Computed values

formula; system; functional; nearest-neighbour C_ads–Ru_surf distance [Å]
C atom adsorbed on Ru(0001) at a CN precoverage of 3.9 nm⁻²; cell cross-section 1.02 nm^2; rev-vdW-DF2; 1.88